When an atomically thin sheet of In2SeS (in-plane uniaxial ε = +4%, ⊥ shortest lattice translation) is calculated with r2SCAN meta-GGA, the electron affinity χ is 4.52 eV.
We ran HSE06@PBE on monoclinic Sn3GeO4 (space group Cm, #8) (under 1.5 GPa pressure) and found that its calculated band gap is 1.96 eV.
We ran PBE+D3(BJ) on Bi3Te2Se (space group P-3m1) (on the lattice of Bi3Te2S) and found that its calculated band gap is 0.00 eV.
We ran DFT-LDA on rhombohedral W4Ta (space group R-3m, #166) and found that its density of states N(E) averaged over approximately E_F ± 0.2 eV is 0.391 states/eV per atom.
When trigonal CrMoN2 (space group P-3m1, #164) is calculated with RPBE (remark: doubtful), the calculated band gap is 0.00 eV.
We ran DFT (PBEsol) on hexagonal SrPtBi (space group P-6m2, #187) (under 2 GPa pressure) and found that its density of states N(E) averaged over approximately E_F ± 0.2 eV is 0.386 states/eV per atom and its mean magnitude of the group velocity on the Fermi surface is 6.371 10⁵ m/s.
We ran DFT-LDA on tetragonal GST124 (GeSb2Te4) (space group I-4m2, #119) and found that its mean atomic volume is 30.2 Å³ per atom.
When 10H-silicon carbide (space group P3m1, #156) is calculated with LAK, the calculated lowest direct bandgap is 4.015 eV. Measurements on SiC (3C, F-43m) find a smallest direct gap of 6.0 eV (298 K).